Computed values

| Crystal | Case | Theory | Remark | Hafnium 4f7/2 core-electron binding energy shift (ΔCEBE) from the same level in the substrate [eV] | Initial-state part of BE(Hf 4f7/2) − BE(substrate Hf 4f7/2) [eV] | Hf 4f7/2 XPS shift due to final-state effects, measured from the substrate's own peak [eV] |
|---|---|---|---|---|---|---|
| a-HfO2 (6.7 OH/nm²) | surface Hf atom (bonded to 6 O and H; 3.0 Å below the adsorbate-free surface's top heavy atom) beside intact adsorbed SiH3Cl, surface coverage 0.84 nm⁻² | r2SCAN ΔSCF on r2SCAN+rVV10 geometries | its lab check passed, but had no case like this; one small patch, and a learned potential made the glass; at best metastable, as a reacted form is lower; less sure for a transition metal in a compound | 0.26 | 0.14 | 0.12 |